Calculated properties

Within r²SCAN, interstitial H in amorphous InGaZnO4 of low density (5.53 g/cm³) (mean over O sites bonded to 2 In + 2 Ga) (remark: a learned potential made the glass; not checked against measurements) is found to have an E − ⟨E⟩ over O sites at q = +1 of 0.18 eV.